Computed values

At the RPBE//r2SCAN+rVV10 level, the reaction H2O(g) → O(surface) + H2(g) on Si$_{0.5}$Ge$_{0.5}$(100)-(2×1):H surface (one H on each dimer atom) with 13.1 O per nm² then adsorbed (1.23 nm² surface cell) (remark: r2SCAN+rVV10 missed its lab check on metals; a rebuilt layer, which a real surface needn't reach; one random arrangement of the alloy) shows a mean energy of reaction for building up this coverage from zero of -0.93 eV.

At the r2SCAN+rVV10 level, the reaction O(surface) + 2 HF(g) → 2 F(surface) + H2O(g) on rearranged form of fluorinated rutile TiO2(110), with terminal F and bridging F, after replacing 0.9 O per nm² by 2 F each (1.15 nm² surface cell) (remark: not checked against measurements; sensitive to the slab's thickness) shows a mean energy of reaction for building up this coverage from zero of -1.21 eV.

At the rev-vdW-DF2//r2SCAN+rVV10 level, the reaction HF(g) → HF(surface, split or whole) on AlN(10-10), with one F on each top Al and one H on each top N, after adsorbing 8.6 HF per nm² (0.93 nm² surface cell) (remark: not checked against measurements; a rebuilt layer, which a real surface needn't reach) shows a mean energy of reaction for building up this coverage from zero of -1.31 eV and a coverage-averaged reaction energy, 6.5 nm⁻² → this coverage of -1.78 eV.

According to rev-vdW-DF2//r2SCAN+rVV10, the reaction HBr(g) → HBr(surface, split or whole) on originally pristine α-quartz SiO$_{2}$(0001) siloxane surface that has adsorbed 3.5 HBr per square nanometer (1.44 nm² surface cell) (remark: not checked against measurements; a rebuilt layer, which a real surface needn't reach) has a mean energy of reaction for building up this coverage from zero of -0.72 eV and a coverage-averaged reaction energy, 2.8 nm⁻² → this coverage of -1.15 eV.